Computed values

- KCrC4H4O10 (C2/m), neutral O vacancy (site 2 of 3), 40-atom cell: HSE theoretical widest gap in the density of states around EF 3.138 eV, theoretical energy gap between occupied and unoccupied states 3.138 eV, total spin moment per cell 6 μB, highest spin magnetic moment among all atomic sites 2.656 μB
- Au2Sb (P63/mmc): HSE near-Fermi-level density of states (DOS, window half-width ≈ 0.4 eV) 0.324 states/eV per atom
- chromium disilicide (Fddd): DFT-LDA theoretical energy gap between occupied and unoccupied states 0.000 eV
- (110) CrMnRuSb surface (F-43m), 4.3 Å film: PET-OMat-S (machine-learned potential) specific surface energy 1.19 J m-2
- TiVW (P4/nmm), (100) surface, 6.2 Å film: r²SCAN near-Fermi-level density of states (DOS, window half-width ≈ 0.2 eV) 1.170 states/eV per atom
- MgIrP (P31m), neutral P vacancy (next to 6 Ir and 3 Mg), 27-atom cell: r²SCAN mean radial displacement of the defect's first coordination shell (positive outward) -0.063 angstrom, largest displacement magnitude among host-lattice atoms 0.666 angstrom
- CuAg6Pd5Sn4 (Fmm2): SevenNet-0 (machine-learned potential) vt (polycrystal) 1.243 km/s, Debye temperature from elastic constants 161.6 K
- LaAgCdP2 (P3m1), Co substituting for Ag, 1 in 9: SCAN+rVV10 total spin moment per cell 2 μB, highest spin magnetic moment among all atomic sites 1.852 μB
- Pb7S3Se4 (Cm), point defect As_{S} (site 2 of 3), 1 in 9: r²SCAN cell length a 7.433 angstrom, lattice parameter b 4.288 angstrom, unit-cell parameter c 24.88 angstrom, average distance from the dopant site to its 6 nearest neighbors 2.972 angstrom, volume change per atom -0.160 %
- RbLuO2 (P63/mmc), point defect Cu_{i} (q = 0), 32-atom cell, from the pure elements: vdW-DF-C09 (remark: doubtful: it includes the strain energy of another functional's geometry) energy of formation 5.12 eV
- Ba4Mg2AsO5 (C2), close pair: DFT-LDA (remark: doubtful: the moment doesn't fit the electron count, so bands are partly filled on this k-mesh) total spin moment per cell 0.500 μB, highest spin magnetic moment among all atomic sites 0.109 μB
- ScZrP2 (R-3m), point defect Ti_{Zr}, 1 in 7: r²SCAN+SOC near-Fermi-level density of states (DOS, window half-width ≈ 0.4 eV) 0.376 states/eV per atom